DFT results

We ran PET-MAD-S 1.6 (machine-learned potential) on the (010) surface plane of CdIn in Cmmm (18.9 Å thick) and found that its surface energy is 0.47 J/m². When cubic cesium lead fluoride in Pm-3m is calculated with PET-MAD-S 1.6 (machine-learned potential), the longitudinal speed of sound in a polycrystal is 3.347 km/s, the transverse speed of sound in a polycrystal is 1.691 km/s and the elastic Debye temperature is 199.8 K. When a two-dimensional structure of In2TeS is calculated with HSE06@PBE, the ionization potential is 5.61 eV. When Ga3Al2As3P2 in Cm is calculated with r²SCAN (remark: doubtful: it includes the strain energy of another functional's geometry), the energy of mixing from Ga3Al2P5 and Ga3Al2As5 in the Cm structure is 9.084 meV/atom.